First-principles data

HSE06 on r2SCAN geometries gives an O atom (bonded to 2 In and 2 Ga; to 2 In and 1 Ga without the defect; 3.41 Å from the defect) at interstitial H (charge -1; as a hydroxyl; nearest metals Ga at 2.4 Å, In at 2.5 Å, Zn at 2.6 Å, In at 2.6 Å and Ga at 3.5 Å) in amorphous phase of InGaZnO₄ (3 K/ps quench) (remark: such values missed their lab check; a learned potential made the glass; metals trap two of the electrons, and in HSE06 such forms are almost never as stable as charge +1; includes a lasting rearrangement of the glass) a C_Q(¹⁷O) of -1.58 MHz.